Task: estimate the r2SCAN meta-GGA result for an O atom (bonded to 2 In and 1 Ga; 3.38 Å from the defect) at an O vacancy holding one H (charge +1; as H on metal; the missing O was bonded to 1 In and 3 Zn; nearest metals Zn at 1.9 Å, Zn at 2.3 Å, In at 2.6 Å, Zn at 2.9 Å and Ga at 3.2 Å) in non-crystalline InGaZnO$_4$ formed by cooling at 270 kelvin per picosecond (remark: such values missed their lab check; a learned potential made the glass; includes a lasting rearrangement of the glass).
Answer: quadrupole coupling C_Q of ¹⁷O 2.25 MHz and field-gradient asymmetry η 0.73

Task: estimate the r2SCAN+rVV10 result for a gain peak (mostly the O-H stretch of weakly hydrogen-bonded OH bonded to Si; the lower in wavenumber of 2 such) in the infrared difference spectrum (after less before, reacting groups only, field normal to the surface, 20 cm-1 line width) of the step O-H* + SiMe3Cl → O-SiMe2Cl* + CH4 on Q³ α-cristobalite SiO$_2$(101) surface (4.9 SiOH nm⁻²) (1.6 nm² cell) (remark: such values missed their lab check in r2SCAN+rVV10; the product may have lower forms).
Answer: harmonic wavenumber 3711 cm-1